Calculated properties

Calculations on an In atom (bonded to 6 O; 2.90 Å from the defect) at interstitial H (charge -1; as H on metal; nearest metals Ga at 1.7 Å, Zn at 1.8 Å, Ga at 2.5 Å, In at 2.9 Å and In at 3.2 Å) in a-InGaZnO4 (cooling rate 3 K/ps) with DFT (r2SCAN) (remark: not checked against measurements; a learned potential made the glass; usually not the lowest form at this charge; without the cell's charged background, about 0.2 eV higher per unit of positive charge; with the core hole its sign may differ) yield an In 1s binding energy shift without final-state effects, relative to the In average in the defect-free film of -0.13 eV and an initial-state contribution to the In 1s binding energy shift, referenced to the same atom with no defect present of -0.17 eV.